Computed values

According to a fit to the RPA's screening (on r2SCAN's bands), K$_{2}$BaSrAs$_{2}$ (space group P$\bar{6}$m2) has a screening parameter of 1.16 Å⁻¹. At the a fit to the RPA's screening (on r2SCAN's bands) level, RbGaH$_{2}$ (space group Pnma) shows a screening parameter of 1.09 Å⁻¹. At the a fit to the RPA's screening (on r2SCAN's bands) level, Ag$_{2}$In$_{2}$GeS$_{6}$ (space group Cc) shows a screening parameter of 1.25 Å⁻¹. According to a fit to the RPA's screening (on r2SCAN's bands), KCdP (space group P$\bar{6}$m2) has a screening parameter of 1.14 Å⁻¹. According to a fit to the RPA's screening (on r2SCAN's bands), K$_{6}$BiH$_{2}$Br (space group Pmn2$_{1}$) has a screening parameter of 1.07 Å⁻¹. At the a fit to the RPA's screening (on r2SCAN's bands) level, Na6BiH2Br (space group P4/mmm) shows a screening parameter of 1.01 Å⁻¹. At the a fit to the RPA's screening (on r2SCAN's bands) level, lutetium orthoaluminate (LuAlO$_{3}$) (space group Pnma) shows a screening parameter of 1.52 Å⁻¹. At the a fit to the RPA's screening (on r2SCAN's bands) level, KSrI3 (space group Cmcm) shows a screening parameter of 1.16 Å⁻¹. According to a fit to the RPA's screening (on r2SCAN's bands), CsBiS$_{2}$ (space group P6$_{3}$/mmc) has a screening parameter of 1.19 Å⁻¹. According to a fit to the RPA's screening (on r2SCAN's bands), scheelite-type sodium metaperiodate (space group I4$_{1}$/a) has a screening parameter of 1.35 Å⁻¹. At the a fit to the RPA's screening (on r2SCAN's bands) level, Ba$_{2}$SbI (space group R$\bar{3}$m) shows a screening parameter of 1.11 Å⁻¹. According to a fit to the RPA's screening (on r2SCAN's bands), BaZn$_{2}$P$_{2}$ (space group Pnma) has a screening parameter of 1.27 Å⁻¹. According to a fit to the RPA's screening (on r2SCAN's bands), Tl$_{2}$HgSnS$_{4}$ (space group I$\bar{4}$2m) has a screening parameter of 1.23 Å⁻¹. At the a fit to the RPA's screening (on r2SCAN's bands) level, Al$_{3}$PSe$_{3}$ (space group Pc) shows a screening parameter of 1.19 Å⁻¹. At the a fit to the RPA's screening (on r2SCAN's bands) level, NaSi$_{2}$N$_{3}$ (space group Cmc2$_{1}$) shows a screening parameter of 1.41 Å⁻¹. At the a fit to the RPA's screening (on r2SCAN's bands) level, CsCdAs (space group P6$_{3}$/mmc) shows a screening parameter of 1.10 Å⁻¹. At the a fit to the RPA's screening (on r2SCAN's bands) level, wolframite-type gallium orthotantalate shows a screening parameter of 1.48 Å⁻¹. At the a fit to the RPA's screening (on r2SCAN's bands) level, cubic potassium hexabromotellurate(IV) shows a screening parameter of 1.14 Å⁻¹. According to a fit to the RPA's screening (on r2SCAN's bands), calcium diamide (Ca(NH$_{2}$)$_{2}$) (space group I4$_{1}$/amd) has a screening parameter of 1.32 Å⁻¹. According to a fit to the RPA's screening (on r2SCAN's bands), SrAgAs (space group P6$_{3}$/mmc) has a screening parameter of 1.25 Å⁻¹. At the a fit to the RPA's screening (on r2SCAN's bands) level, GeSeS (space group Pm) shows a screening parameter of 1.22 Å⁻¹. According to a fit to the RPA's screening (on r2SCAN's bands), AgGaSiS$_{4}$ (space group I$\bar{4}$) has a screening parameter of 1.27 Å⁻¹. According to a fit to the RPA's screening (on r2SCAN's bands), K$_{3}$BP$_{2}$ (space group P4$_{2}$/mnm) has a screening parameter of 1.10 Å⁻¹. According to a fit to the RPA's screening (on r2SCAN's bands), BaAgAs (space group P6$_{3}$/mmc) has a screening parameter of 1.23 Å⁻¹. According to a fit to the RPA's screening (on r2SCAN's bands), Ga$_{2}$AlN$_{3}$ (space group Cmc2$_{1}$) has a screening parameter of 1.41 Å⁻¹. At the a fit to the RPA's screening (on r2SCAN's bands) level, InAlSnCl$_{6}$ (space group Pna2$_{1}$) shows a screening parameter of 1.18 Å⁻¹. At the a fit to the RPA's screening (on r2SCAN's bands) level, Pb2ZnF6 (space group Fmm2) shows a screening parameter of 1.35 Å⁻¹. At the a fit to the RPA's screening (on r2SCAN's bands) level, Ag$_{2}$GeS$_{3}$ (space group Cmc2$_{1}$) shows a screening parameter of 1.25 Å⁻¹. At the a fit to the RPA's screening (on r2SCAN's bands) level, cubic BaSnO3 (space group Pm-3m) shows a screening parameter of 1.45 Å⁻¹. According to a fit to the RPA's screening (on r2SCAN's bands), Tl$_{2}$InBr$_{3}$ (space group Amm2) has a screening parameter of 1.14 Å⁻¹. According to a fit to the RPA's screening (on r2SCAN's bands), Ca3C3Cl2 (space group C2/m) has a screening parameter of 1.30 Å⁻¹. According to a fit to the RPA's screening (on r2SCAN's bands), K$_{2}$Ga$_{2}$GeAs$_{4}$ (space group Ibam) has a screening parameter of 1.14 Å⁻¹.